DFT results

According to r2SCAN, gallium orthoarsenate [I41/amd] has a hole mass (harmonic mean over directions) of 2.033 m_e.

At the r²SCAN+SOC level, ordered Ba0.5Sr1.5MgSbAs [Cm] shows a formation energy of -1.2 eV/atom.

According to PET-MAD-S 1.6 (machine-learned potential), CuTaHf [I4mm] has a lowest optical phonon at the zone centre (negative if imaginary) of 123.2 cm⁻¹.

According to HSE06, AlGa2B3N2P4 [Cm] has a lattice constant a of 17.41 Å, a lattice constant b of 3.296 Å, a lattice constant c of 5.798 Å, a density of 3.707 g/cm³, a mean distance to the nearest neighbour of 1.868 Å and a β of the conventional cell of 109.1 °.